cubic Y2O3, Y-site Au, Wyckoff position 24d, coordinated by 6 O at an average distance of 2.28 Å
functional: r2SCAN with HSE06 band edges
remark: the carriers may be the host's own; a charge may not be stable; a further charge may be stable
lowest stable charge state q: -4 e

wurtzite GaN (P63mc), N-site F adjacent to Ga-site Li, charge 0, Cs symmetry, atom: the defect's F, with 3 Ga and 1 Li as neighbours
functional: r²SCAN
largest eigenvalue of the on-site force-constant matrix (all other atoms held fixed): 5.26 eV/Å²
on-site force constant along the intermediate principal axis (all other atoms fixed): 4.74 eV/Å²
smallest eigenvalue of the on-site force-constant matrix with all other atoms held fixed: 3.69 eV/Å²